- monoclinic ZrO2, oxygen-site selenium (Se(O)), at the O site with 4 Zr neighbors (average distance 2.21 Å), spin moment 1 μB in the +5 charge state and 0 μB in the +4 charge state: HISS (remark: it has rearranged away from the named sites; one charge is never the lowest (negative U); an unsure charge correction; such values missed their lab check) spectral width of the emission at T = 0 K (e⁻ capture, initial q = +5) 0.53 eV
- AlN(10-10) surface with every top-layer Al capped by one OH and every top-layer N capped by one H, reaction O-H* + InMe3 → O-InMe2* + CH4 (first ligand exchange), A = 0.93 nm² per surface cell: rev-vdW-DF2//r2SCAN+rVV10 (remark: not checked against measurements) reactant adsorption energy (negative if bound) -0.78 eV, ΔE_rxn from the separated reactants to the separated products -1.68 eV, reaction energy from separated reactants to adsorbed products, before desorption -1.78 eV, energy of desorption of the gaseous product 0.11 eV
- Br-Si(100)(2×1) with one Si-Br bond on each dimer atom, one impact of a neutral 50 eV Ar atom, incident 75° off normal, on a line 1.18 Å from Br 2.1 Å above the top and 0.66 Å from Br 2.1 Å above the top, slab at 0 K, depth measured down from the highest host atom, negative above it: r2SCAN molecular dynamics (remark: one trajectory, not a mean) instantaneous projectile kinetic energy (t = 0.8 fs) 50.02 eV, instantaneous projectile kinetic energy (t = 5 fs) 50.03 eV, instantaneous projectile kinetic energy (t = 9.2 fs) 50.04 eV, instantaneous projectile kinetic energy (t = 13.4 fs) 50.05 eV, instantaneous projectile kinetic energy (t = 17.6 fs) 50.07 eV, instantaneous projectile kinetic energy (t = 21.7 fs) 50.06 eV
- bixbyite In2O3 in Ia-3, Ga on In's site next to W on In's site, charge +3, on the In site with 6 O at 2.13 to 2.23 Å, atom: W with 6 O at 1.85 to 2.11 Å, part of the defect: DFT (r2SCAN) net Bader charge on W in the ground state 3.02 e
- Mo in Im-3m, ordered alloy with Te on 1 of 16 Mo sites, neutral Mo15Te cell of symmetry Pm-3m, in tension along [100], other stresses relaxed: DFT (r2SCAN) bond length d of the most stretched Mo–Mo pair at a tensile strain of 0% 3.221 Å, bond length d of the most stretched Mo–Mo pair at a tensile strain of 1% 3.257 Å, bond length d of the most stretched Mo–Mo pair at a tensile strain of 2.5% 3.311 Å, bond length d of the most stretched Mo–Mo pair at a tensile strain of 5% 3.403 Å, bond length d of the most stretched Mo–Mo pair at a tensile strain of 7.5% 3.496 Å, bond length d of the most stretched Mo–Mo pair at a tensile strain of 10% 3.595 Å
- Si0.5Ge0.5(100)-(2×1), with one H on each dimer atom, F atom (bonded to Si of the surface; F-surface Si 1.65 Å) of reacted ClF3 (split into Cl (on Si) and 3 × F (on Si)), coverage 0.82 per nm²: r2SCAN ΔSCF on r2SCAN+rVV10 geometries (remark: not checked against measurements; one random arrangement of the alloy; other products may be lower) core-level F 1s binding-energy shift relative to F bonded to Cl in gaseous ClF3, a mean over 3 such atoms -2.83 eV, F 1s initial-state CLS relative to the F bonded to Cl in the free ClF3 molecule, mean of 3 such atoms -0.84 eV, screening contribution to the F 1s CLS with respect to F bonded to Cl in ClF3(g), averaged over 3 such reference atoms -1.99 eV
- amorphous In-Ga-O with In:Ga = 1:5, Ga atom (bonded to 4 O; 3.94 Å from the defect) at interstitial H (charge +1; as a hydroxyl; nearest metals Ga at 2.5 Å, Ga at 2.6 Å, In at 2.7 Å, Ga at 3.2 Å and Ga at 3.4 Å): HSE06 on r2SCAN geometries (remark: such values missed their lab check; a learned potential made the glass; includes a lasting rearrangement of the glass) C_Q(⁷¹Ga) 26.1 MHz
- the reaction cyclo[CCHCH(O)CHCH]* + O* → cyclo[CCCHCH(O)CH]* + OH* on Ir(100): harmonic transition-state theory on rev-vdW-DF2 (remark: this method missed its lab check on barriers) log₁₀(k1/s⁻¹), forward step, per site with θ = 1 for each adsorbed reactant, T = 200 °C 1.8, log₁₀(k1/s⁻¹), forward step, per site with θ = 1 for each adsorbed reactant, T = 300 °C 3.8, log₁₀(k1/s⁻¹), forward step, per site with θ = 1 for each adsorbed reactant, T = 400 °C 5.1, log10 kb (s⁻¹ per site, unit coverages) at 300 °C 2.9
- gaseous MgEt2, name: diethylmagnesium: G0W0@ωB97X-D3(BJ)//ωB97X-D3(BJ) (remark: not checked against measurements) EB of occupied level 8 (numbered from the HOMO, degenerate levels grouped) 23.3 eV
- the reaction AlHCl2* → AlCl2* + H* on Al-terminated NiAl(100): harmonic transition-state theory on r2SCAN+rVV10//rev-vdW-DF2 (remark: the same calculation in rev-vdW-DF2 missed its lab check on barriers) log₁₀ of the forward rate constant kf (s⁻¹) at 200 °C 8.4, log₁₀ of the forward rate constant kf (s⁻¹) at 300 °C 9.2, log₁₀ of the forward rate constant kf (s⁻¹) at 400 °C 9.8, log10 kb (s⁻¹ per site, unit coverages) at 300 °C 8.8, reactive sticking coefficient at 300 °C (log10) 0.0
- amorphous In-Ga-Zn oxide (In:Ga:Zn = 2:3:1), Zn atom (bonded to 5 O; to 4 O without the defect; 2.40 Å from the defect) at interstitial H (charge -1; as a hydroxyl; nearest metals Zn at 2.4 Å, In at 2.5 Å, In at 2.5 Å, Ga at 2.7 Å and Ga at 2.7 Å): HSE06 on r2SCAN geometries (remark: such values missed their lab check; a learned potential made the glass; metals trap two of the electrons, and in HSE06 such forms are almost never as stable as charge +1) electric quadrupole interaction constant C_Q(⁶⁷Zn) 16.1 MHz
- aqueous conversion of [Ce(HPO4)(H2PO4)(H2O)4] (distorted pentagonal bipyramidal, doublet, ligand bound by 3 phosphoryl O, protonated at phosphoryl O ×3) to [Ce(HPO4)(H2PO4)(H2O)7] (tricapped trigonal prismatic, doublet, ligand bound by 2 phosphoryl O, protonated at phosphoryl O ×3), balanced by liquid water; ligand, in any protonation state: phosphate: LC-ωPBE-D3(BJ)/SMD//B3LYP-D4 with no outer waters (remark: not checked against measurements) standard ΔG at 25 °C 30.6 kJ mol⁻¹